First-principles data

orthorhombic TaAu (Cmcm, orthorhombic) (at the lattice parameters of TaPt) was studied in PBEsol (remark: without LO-TO splitting), where its highest zone-center phonon equals 200 cm-1.